DFT results

When the initial uptake of AsH3 with no inhibitor on bare Si0.5Ge0.5(100), with buckled dimers (p(2×2)) versus amorphous SiO2 with 4.1 OH per nm² (precursor at 10 Pa) is calculated with transition-state theory on rev-vdW-DF2//r2SCAN+rVV10 (no better than guessing on published processes) (remark: this method missed its lab check on sticking probabilities; first steps on ideal surfaces, not a film's selectivity; one patch of a glass that a learned potential made; the limits are for a further step that takes 1 s or no time; the slab has a lower form; this approach missed its lab check on selectivity; uptake on bare SiGe may be too low), the lower limit of log10 of the uptake-rate selectivity for bare SiGe over SiO₂ at 400 °C is 11.0, the lower limit of log10 of the uptake-rate selectivity for bare SiGe over SiO₂ at 500 °C is 7.9, the lower limit of log10 of the uptake-rate selectivity for bare SiGe over SiO₂ at 600 °C is 5.5, the upper bound on log10 of the uptake rate ratio of bare SiGe to SiO₂ at 400 °C is 18.7, the upper bound on log10 of the uptake rate ratio of bare SiGe to SiO₂ at 500 °C is 16.4 and the upper bound on log10 of the uptake rate ratio of bare SiGe to SiO₂ at 600 °C is 14.5.